Formula; Space group; Theory; Remark; ΔE_mix vs. Amm2 Cd₃HgS₄ and Amm2 Cd₃HgSe₄ [meV atom⁻¹]
Cd₃HgSSe₃; Amm2; vdW-DF3-opt1; doubtful: it includes the strain energy of another functional's geometry; 7.258